Calculated properties

Q: What does r2SCAN+rVV10 give for a gain peak (mostly the antisymmetric deformation of CH3 bonded to C) in the infrared difference spectrum (after less before, reacting groups only, field normal to the surface, 20 cm-1 line width) of the step O-HfCl3* + iPrOH → O-HfCl2(OiPr)* + HCl (earlier: HfCl4 binds at O-H and loses Cl as HCl) on hydroxylated α-cristobalite SiO$_2$(101) (single silanols, 4.9 OH/nm²) (1.6 nm² surface cell) (remark: such values missed their lab check in r2SCAN+rVV10; the product may have lower forms)?
A: The harmonic frequency is 1477 1/cm.